Calculated properties

With RPBE, we obtain for an intact In–O bond close to the interface between amorphous SiO2 and the amorphous InGaZnO4 beneath it (model 2) (0.4 Å into the amorphous SiO2 from interface 1, total charge 0, reaction: among the atoms of In-O + H2, a step that breaks H-H and forms In-H and O-H) (remark: one path at one site in one model; not checked against measurements) a reaction energy of 1.43 eV.